DFT results

Task: estimate the LDA result for the (101) face of B11 TiAg [P4/nmm] (slab thickness = 5.4 Å).
Answer: WF 3.9 eV

Task: estimate the HSE06 result for the (11-20) face of SrNi₂Ge [R-3m] (slab thickness = 8.2 Å).
Answer: WF 3.3 eV

Q: What does PBEsol give for a (101)-oriented film of Ta₄PtNi (~8 Å thick, outermost Ni replaced by Co)?
A: The WF is 4.4 eV.

Task: estimate the PBEsol result for the (110) face of HfTaW₂Si₂ [Fmm2] (slab thickness = 6.5 Å).
Answer: WF 4.3 eV

Q: What does r²SCAN+SOC give for the (100) face of LaNiCuSi₂ [I-4m2] (slab thickness = 6.1 Å)?
A: The WF is 3.8 eV.

Q: What does HSE06 give for the (11-20) face of HfZrCTe [P-3m1] (slab thickness = 3.5 Å)?
A: The WF is 3.9 eV.

Task: estimate the r²SCAN result for the (010) surface of Hf3PTe3 [P21/m] (3.8 Å film).
Answer: WF 4.2 eV

Task: estimate the HSE06 result for the (001) surface of GdBi [Fm-3m] (12.6 Å film).
Answer: WF 4.0 eV

Task: estimate the PBEsol result for the (001) surface of FeNi2 [Cmcm] (3.5 Å film).
Answer: WF 4.8 eV

Q: What does HSEsol give for the (001) face of WRh₃ [Pmmn] (slab thickness = 4.7 Å)?
A: The WF is 5.2 eV.

Q: What does LDA give for the (11-20) face of ordered Ca₂AgIn₀.₅Ga₀.₅ [R-3m] (slab thickness = 10.4 Å)?
A: The WF is 2.6 eV.

Task: estimate the r²SCAN+SOC result for the (11-20) face of Ba₂AuSi [R3m] (slab thickness = 6.7 Å).
Answer: WF 2.4 eV

Q: What does HSEsol give for the (10-10) face of Sr₂PtIn₆ [P-3m1] (slab thickness = 11.4 Å)?
A: The WF is 3.2 eV.

Task: estimate the PBEsol result for the (100) surface of Pd7CuP2 [I4/mmm] (7.8 Å film).
Answer: WF 4.8 eV

Task: estimate the PBEsol+SOC result for the (100) face of americium oxychloride [P4/nmm] (slab thickness = 9.9 Å) (remark: doubtful).
Answer: WF 3.8 eV

Task: estimate the HSE06 result for the (10-10) face of CaHgSn [P6₃mc] (slab thickness = 8.3 Å).
Answer: WF 4.0 eV

Task: estimate the PBEsol result for the (110) surface of Ir2Co [I4/mmm] (9.4 Å film).
Answer: WF 5.5 eV

Q: What does PBEsol give for the (110) face of SrCa₂Al [P4/mmm] (slab thickness = 5.3 Å)?
A: The WF is 2.8 eV.

Q: What does HSE06 give for a (001)-oriented film of SrPtIn (ca. 14 Å thick, in the ordered crystal's own setting, outermost Pt sites occupied by Ni)?
A: The WF is 3.3 eV.

Q: What does HISS give for the (11-20) face of HfAuZn₄ [P6/mmm] (slab thickness = 6.4 Å)?
A: The WF is 4.6 eV.

Q: What does r²SCAN give for a (110)-oriented film of MgTiCuIn (~11 Å thick, outermost In replaced by Al) (remark: doubtful)?
A: The WF is 4.0 eV.

Task: estimate the LDA result for a (001) film of Ir2NiGe4 (about 11 Å thick (on the ordered crystal's own axes), with Co for the outermost Ir).
Answer: WF 4.8 eV

Q: What does r²SCAN give for the (100) face of LaRuPdSi₂ [I-4m2] (slab thickness = 10.3 Å)?
A: The WF is 4.0 eV.

Q: What does HSE06 give for a (101)-oriented film of Ti₄PtZn (~9 Å thick, outermost Ti replaced by Hf)?
A: The WF is 3.1 eV.

Q: What does r²SCAN give for the (10-10) surface of Hf2Se [P63/mmc] (11.8 Å film)?
A: The WF is 4.0 eV.

Task: estimate the HSE06 result for a (100)-oriented film of Ag₅Al₃ (film thickness ca. 9 Å, Miller indices {103} referred to the underlying tetragonal lattice).
Answer: WF 4.3 eV

Task: estimate the PBEsol result for the (10-10) face of Fe₃In [P6₃/mmc] (slab thickness = 9.3 Å).
Answer: WF 4.5 eV

Q: What does HSE06 give for the (11-20) face of BaAuGe [P-6m2] (slab thickness = 8.9 Å)?
A: The WF is 3.1 eV.

Q: What does HSE06 give for a (100)-oriented film of MgRuGa (ca. 10 Å thick, in the ordered crystal's own setting, outermost Ga sites occupied by In)?
A: The WF is 4.1 eV.

Q: What does r²SCAN give for the (001) face of CrRu₃ [Pmmn] (slab thickness = 9.2 Å)?
A: The WF is 4.6 eV.

Q: What does r²SCAN+rVV10 give for the (11-20) surface of PtNi2Si3 [R3m] (5.6 Å film) (remark: doubtful: the cells may differ in a second way, such as a distortion that only some of them made, so their differences needn't come from the stated change)?
A: The WF is 5.0 eV.

Q: What does PBEsol give for the (100) surface of Ti4CoCu3 [I4mm] (10.7 Å film)?
A: The WF is 4.3 eV.